Compound  Space group  Functional  V/N [Å³/atom]
LaY2P3  C2/m  r2SCAN+rVV10  24.4
monoclinic Sn2VO4F  P21/c, monoclinic  r2SCAN+rVV10  13.3
Ga2SiN3  Imm2  r²SCAN  11.6
triclinic Ge3WN6  P1, triclinic  r²SCAN  14.8
triclinic AgCu2PO4  P-1, triclinic  r2SCAN+rVV10  11.6
Fe3As  P63/mmc  r²SCAN  12.6
monoclinic AlRuO4  P2/c, monoclinic  r²SCAN  9.6
triclinic Ga2TiO4Se  P1, triclinic  r2SCAN+U+rVV10  13.7